Calculated properties

Crystal; Case; Functional; Remark; Result
aqueous-phase reaction of H3PO4, aided by H3O⁺, with the silicon nitride model compound Si(NHSiH3)3-NH2 to break the Si–N bond; microsolvated by 3 additional H2O, c(preassociated etchant) = 1 mol/L, associative path; r2SCAN-D4/SMD//B3LYP-D4; "this method missed its lab check; the change with temperature is unreliable; ωB97M-V's Si-N barriers are far below those from measured etch rates"; "log10 of the reaction rate per bond in 1/s from the Eyring equation at 80 °C with the preassociated etchant complex at 1 M 10.5; log10 of the reaction rate per bond in 1/s from the Eyring equation at 160 °C with the preassociated etchant complex at 1 M 10.8"
HF2⁻-induced Ge–Ge cleavage of GeH2(OH)-GeH3 in water (cluster model for Ge); 3 more waters included explicitly, 1 mol dm⁻³ etchant, proceeds directly with no adduct; r2SCAN-D4/SMD//B3LYP-D4; "this method missed its lab check; the change with temperature is unreliable; the vibrations don't confirm a saddle; ωB97M-V's barriers for Ge and SiGe are far above those from measured etch rates"; common logarithm of the transition-state theory (TST) rate per bond per second in 1 molar etchant at 80 °C -6.2
Si-N cleavage reaction in silicon nitride wet etching by aqueous OH⁻ (model cluster Si(OH)3-N(SiH3)2); 3 additional explicit water molecules, 1 M etchant, associative mechanism; LC-ωPBE-D3(BJ)/SMD//B3LYP-D4; "this method missed its lab check; the change with temperature is unreliable; ωB97M-V's Si-N barriers are far below those from measured etch rates"; common logarithm of the transition-state theory (TST) rate per bond per second in 1 molar etchant at 80 °C 1.1
the aqueous oxidation of the Si-Si bond of SiH(SiH3)2-SiH3 (a cluster model of silicon) by Cl2; 3 further explicit waters, etchant at 1 mol/L, one-step oxidation; DLPNO-CCSD(T)/CBS//B3LYP-D4 plus ωB97M-V/SMD solvation; "this method missed its lab check; the change with temperature is unreliable"; common logarithm of the transition-state theory (TST) rate per bond per second in 1 molar etchant at 80 °C -3.2
Si–H oxidation in Si(SiH3)2(OH)–H (Si model cluster) by HO2⁻(aq); 3 extra explicit H2O, [etchant] = 1 M, multistep oxidation pathway; r2SCAN-D4/SMD//B3LYP-D4; "this method missed its lab check; the change with temperature is unreliable"; common logarithm of the transition-state theory (TST) rate per bond per second in 1 molar etchant at 80 °C 8.0
breaking of the Si–F bond in Si(OH)3-F by aqueous OH⁻; 3 additional explicit water molecules, 1 M etchant, associative mechanism; LC-ωPBE-D3(BJ)/SMD//B3LYP-D4; "this method missed its lab check; the change with temperature is unreliable"; common logarithm of the transition-state theory (TST) rate per bond per second in 1 molar etchant at 80 °C 5.6
the aqueous cleavage of the Ge-N bond of Ge(OH)3-NHGeH3 (a cluster model of germanium oxynitride) by acid hydrolysis with H3O⁺; 3 further explicit waters, etchant at 1 mol/L, associative path; PBE0-D3(BJ)/SMD//B3LYP-D4; "this method missed its lab check; the change with temperature is unreliable"; "common logarithm of the transition-state theory (TST) rate per bond per second in 1 molar etchant at 80 °C 6.3; common logarithm of the transition-state theory (TST) rate per bond per second in 1 molar etchant at 160 °C 5.8"
wet-etch step in which HF in water breaks the Ge-O bond of the GeO2 cluster model Ge(OH)F2-OGe(OH)3; 3 additional explicit water molecules, 1 M etchant, associative mechanism; PBE0-D3(BJ)/SMD//B3LYP-D4; "this method missed its lab check; the change with temperature is unreliable"; common logarithm of the transition-state theory (TST) rate per bond per second in 1 molar etchant at 80 °C 7.3
reaction in water in which the HO2⁻ anion oxidizes the Ge–H bond of Ge(OH)3-H; 3 extra explicit H2O, [etchant] = 1 M, multistep oxidation pathway; PBE0-D3(BJ)/SMD//B3LYP-D4; "this method missed its lab check; the change with temperature is unreliable; ωB97M-V's barriers for Ge and SiGe are far above those from measured etch rates"; common logarithm of the transition-state theory (TST) rate per bond per second in 1 molar etchant at 80 °C -0.3
aqueous-phase Si–Si bond scission by water (aided by HF) in the SiH2(SiH3)-SiH3 cluster model of Si; 3 more waters included explicitly, 1 mol dm⁻³ etchant, proceeds directly with no adduct; ωB97M-V/C-PCM//B3LYP-D4; "this method missed its lab check; the change with temperature is unreliable"; common logarithm of the transition-state theory (TST) rate per bond per second in 1 molar etchant at 80 °C -10.3
wet-etch step in which aqueous HF breaks the Ge-O bond of GeH(GeH3)2-OH (a cluster representing germanium); 3 additional explicit water molecules, 1 M etchant, associative mechanism; ωB97M-V/C-PCM//B3LYP-D4; "this method missed its lab check; the change with temperature is unreliable"; common logarithm of the transition-state theory (TST) rate per bond per second in 1 molar etchant at 80 °C 0.8
oxidation of the Si-Si linkage in SiH2(OH)-Si(OH)3 (a molecular model of silicon) in aqueous media with H2O2 as the oxidant; 3 extra explicit H2O, [etchant] = 1 M, multistep oxidation pathway; LC-ωPBE-D3(BJ)/SMD//B3LYP-D4; "this method missed its lab check; the change with temperature is unreliable"; common logarithm of the transition-state theory (TST) rate per bond per second in 1 molar etchant at 80 °C -4.1
oxidation by aqueous H2O2 of the Si-Si bond at a (100)-like Si(OH)F-Si edge site of the H-terminated Si10 cage model of silicon; 3 extra explicit H2O, [etchant] = 1 M, multistep oxidation pathway; ωB97M-V/C-PCM//B3LYP-D4; "this method missed its lab check; the change with temperature is unreliable"; common logarithm of the transition-state theory (TST) rate per bond per second in 1 molar etchant at 80 °C -0.3
wet-etch step in which aqueous H2PO4⁻ breaks the Mo-O bond of the MoO3 cluster model MoO2(OH)-OMoO2OH; 3 additional explicit water molecules, 1 M etchant, pathway in which the metal first binds the incoming group; LC-ωPBE-D3(BJ)/SMD//B3LYP-D4; "this method missed its lab check; the change with temperature is unreliable; the vibrations don't confirm a saddle; the metal has fewer neighbors than in many solids, so may react far more easily than its film; the metal may hold too few waters; ωB97M-V's barriers on metals are below measured ones; forms with a further bridge, which can be much lower, were left out"; "common logarithm of the transition-state theory (TST) rate per bond per second in 1 molar etchant at 80 °C 7.9; common logarithm of the transition-state theory (TST) rate per bond per second in 1 molar etchant at 160 °C 8.8"
ethylenediamine-assisted hydrolysis of the Si–Si bond in the silicon cluster model Si(SiH3)F2-SiH3 in aqueous solution; 3 additional explicit water molecules, 1 M etchant, associative mechanism; r2SCAN-D4/SMD//B3LYP-D4; "this method missed its lab check; the change with temperature is unreliable"; common logarithm of the transition-state theory (TST) rate per bond per second in 1 molar etchant at 80 °C 7.6
aqueous cleavage of the B-O bond of B(OH)2-OSi(OH)3 (a cluster model of borosilicate glass) by NH2OH (by its O); 3 additional explicit water molecules, 1 M etchant, associative mechanism; ωB97M-V/C-PCM//B3LYP-D4; "this method missed its lab check; the change with temperature is unreliable"; common logarithm of the transition-state theory (TST) rate per bond per second in 1 molar etchant at 80 °C 2.1
HF-induced Si–Si bond breaking in water at a SiF2-Si edge position of the H-passivated Si10 cage mimicking Si(100); 3 additional explicit water molecules, 1 M etchant, associative mechanism; ωB97M-V/C-PCM//B3LYP-D4; "this method missed its lab check; the change with temperature is unreliable; B3LYP-D4 and ωB97M-V disagree, so the saddle may be misplaced"; common logarithm of the transition-state theory (TST) rate per bond per second in 1 molar etchant at 80 °C 0.5
OH⁻ attack on Zn(OH)(H2O)2–OSn(OH)3 with Zn–O bond rupture in water (molecular model of indium, gallium, zinc or tin oxides such as IGZO or ITO); hydrolysis reaction, 3 additional explicit waters, etchant concentration 1 mol/L; LC-ωPBE-D3(BJ)/SMD//B3LYP-D4; "this method missed its lab check; the change with temperature is unreliable; the metal has fewer neighbors than in many solids, so may react far more easily than its film; the metal may hold too few waters; ωB97M-V's barriers on metals are below measured ones; forms with a further bridge, which can be much lower, were left out"; common logarithm of the transition-state theory (TST) rate per bond per second in 1 molar etchant at 80 °C 3.3
F⁻-induced Mo–O bond scission in the MoO3 model cluster MoO2(OH)-OMoO2OH in water; 3 additional explicit water molecules, 1 M etchant, pathway in which the metal first binds the incoming group; LC-ωPBE-D3(BJ)/SMD//B3LYP-D4; "this method missed its lab check; the change with temperature is unreliable; the vibrations don't confirm a saddle; the metal has fewer neighbors than in many solids, so may react far more easily than its film; the metal may hold too few waters; ωB97M-V's barriers on metals are below measured ones; forms with a further bridge, which can be much lower, were left out"; common logarithm of the transition-state theory (TST) rate per bond per second in 1 molar etchant at 80 °C 9.0
aqueous-phase reaction of OH⁻ with the hydrogen-terminated Si10 cage that cleaves the Si(OH)2-Si bond at an edge site representing the (100) surface; 3 additional explicit water molecules, 1 M etchant, associative mechanism; PBE0-D3(BJ)/SMD//B3LYP-D4; "this method missed its lab check; the change with temperature is unreliable"; common logarithm of the transition-state theory (TST) rate per bond per second in 1 molar etchant at 80 °C 2.7
aqueous-phase breaking of the Si-Cl bond of SiCl3-Cl by the F⁻ ion; 3 additional explicit water molecules, 1 M etchant, associative mechanism; ωB97M-V/C-PCM//B3LYP-D4; "this method missed its lab check; the change with temperature is unreliable; rough, as its top isn't a saddle"; common logarithm of the transition-state theory (TST) rate per bond per second in 1 molar etchant at 80 °C 5.1
cleavage of the Si–F bond in the Si(SiH3)3–F cluster model of halogen-etched silicon by OH⁻ in aqueous solution; 2 additional explicit water molecules, 1 M etchant, associative mechanism; LC-ωPBE-D3(BJ)/SMD//B3LYP-D4; "this method missed its lab check; the change with temperature is unreliable; rough, as its top isn't a saddle"; common logarithm of the transition-state theory (TST) rate per bond per second in 1 molar etchant at 80 °C 6.2
hydrolytic cleavage by H3O⁺(aq) of the P–O bond in PH(O)(OCH2CH3)-OCH2CH3; 3 additional explicit water molecules, 1 M etchant, associative mechanism; r2SCAN-D4/SMD//B3LYP-D4; "this method missed its lab check; the change with temperature is unreliable; a lower path may exist; probably too high, as the hydronium must stay beside the bond"; "common logarithm of the transition-state theory (TST) rate per bond per second in 1 molar etchant at 80 °C -6.6; common logarithm of the transition-state theory (TST) rate per bond per second in 1 molar etchant at 160 °C -4.6"
wet-etch step in which aqueous NH2O⁻ breaks the Si-O bond of the SiO2 cluster model Si(OH)3-OSiH3; 3 additional explicit water molecules, 1 M etchant, associative mechanism; ωB97M-V/C-PCM//B3LYP-D4; "this method missed its lab check; the change with temperature is unreliable"; common logarithm of the transition-state theory (TST) rate per bond per second in 1 molar etchant at 80 °C 4.0